DFT results

Neutral antisite Zr on the Hf sublattice ($\mathrm{Zr_{Hf}}$) (next to 1 C and 5 N) in HfZrCN (space group P4mm) (48-atom simulation cell) was studied in HSEsol, where its density of states within about 0.4 eV of the Fermi level equals 0.196 states/eV per atom.

Within r2SCAN+D3(BJ), a freestanding sheet of MgSn$_{7}$O$_{8}$ (space group Amm2) (1L) is found to have a cleavage energy of 0.46 J/m².

Within WC, La2Cu3ZnSn4 (space group P-4m2) is found to have a density of states within about 0.4 eV of the Fermi level of 0.299 states/eV per atom.

Within mTASK, Li substituting for Mg ($\mathrm{Li_{Mg}}$) in Mg$_{2}$Rh (space group I4/mcm) (1/16 substitution) is found to have a density of states within about 0.4 eV of the Fermi level of 0.377 states/eV per atom.

Neutral H in an interstitial position ($\mathrm{H_{i}}$) in VMn$_{2}$Al$_{5}$ (space group I4/mmm) (32-atom simulation cell) was studied in r2SCAN (remark: doubtful), where its density of states within about 0.4 eV of the Fermi level equals 0.408 states/eV per atom, its spin polarisation near the Fermi level equals -22.73 %, its net spin moment of the cell equals 18.07 μB and its largest spin moment on one atom equals 2.869 μB.

Within HSE06, Te substituting for Se in Hf4AlC2Se (space group P-6m2) (1 in 4) is found to have a density of states within about 0.4 eV of the Fermi level of 0.188 states/eV per atom.

Within WC, the (110) surface of Pd$_{2}$Au$_{3}$Sn$_{2}$ (space group C2/m) (9.8 Å thick layer) (remark: doubtful: it includes the strain energy of another functional's geometry) is found to have a surface energy of 0.91 J/m².

Within HSE06, Se substituting for As ($\mathrm{Se_{As}}$) in SrAsH (space group P2$_{1}$/m) (1/16 substitution) is found to have a theoretical widest gap near the Fermi level of 1.193 eV and a theoretical gap between filled and empty levels of 0.000 eV.

A neutral Al-on-Cu antisite (next to 3 Al, 6 Cu and 3 Ni) in NiCu2Al2 (space group R3m) (35-atom cell) was studied in LDA, where its density of states within about 0.4 eV of the Fermi level equals 0.468 states/eV per atom.

A neutral In-on-Al antisite in In2GaAl3As6 (space group P31m) (36-atom cell) was studied in HSE12s, where its theoretical widest gap near the Fermi level equals 1.676 eV and its theoretical gap between filled and empty levels equals 1.676 eV.

Within LDA, D022 TaPd$_{3}$ is found to have a density of states within about 0.4 eV of the Fermi level of 0.408 states/eV per atom.

Within PBEsol, the (100) surface of SrNiAgGe (space group P4/nmm) (7.9 Å film) is found to have a mean distance to the nearest neighbour of 2.579 Å, a distance between the film's outermost nuclei of 5.976 Å and a shortest distance between two atoms of 2.288 Å.